Simulation summary

compound & case & method & remark & result \\
\hline
a-InGaZnO$_4$ obtained at a quenching rate of 3 K ps⁻¹ & Ga atom (bonded to 4 O at 1.80 to 1.90 Å) (the lower in coupling of 2 such), undefected host, quenched structure no. 1 & LAK on r2SCAN geometries & such values missed their lab check; a learned potential made the glass & C_Q(⁷¹Ga) 13.8 MHz \\
Ga$_2$O$_3$ (amorphous) & Ga atom (bonded to 6 O; 3.98 Å from the defect) at interstitial H (charge +1; as a hydroxyl; nearest metals Ga at 2.4 Å, Ga at 2.5 Å, Ga at 2.7 Å, Ga at 3.1 Å and Ga at 3.3 Å) & LAK on r2SCAN geometries & such values missed their lab check; a learned potential made the glass; includes a lasting rearrangement of the glass & C_Q(⁷¹Ga) -11.1 MHz \\
amorphous multicomponent oxide with In, Ga and Zn cations in a mole ratio of 5:1:6 & Ga atom (bonded to 5 O at 1.86 to 2.14 Å), undefected host, quenched structure no. 2 & DFT (r2SCAN) & such values missed their lab check; a learned potential made the glass & C_Q(⁷¹Ga) -22.7 MHz; asymmetry parameter η of the electric field gradient tensor 0.55 \\
amorphous multicomponent oxide with In, Ga and Zn cations in a mole ratio of 1:2:1 & Ga atom (bonded to 5 O; 2.98 Å from the defect) at interstitial H (charge -1; as a hydroxyl; nearest metals Zn at 2.3 Å, Ga at 2.4 Å, Zn at 2.9 Å, In at 2.9 Å and Ga at 3.0 Å) & DFT (r2SCAN) & such values missed their lab check; a learned potential made the glass; metals trap two of the electrons, and in HSE06 such forms are almost never as stable as charge +1; includes a lasting rearrangement of the glass & C_Q(⁷¹Ga) -11.6 MHz; asymmetry parameter η of the electric field gradient tensor 0.46 \\